Compound & Symmetry & Method & Debye temperature from elastic constants [K] \\
\hline
Ta10SiGe & C2/m & PET-OMat-S (machine-learned potential) & 233.7 \\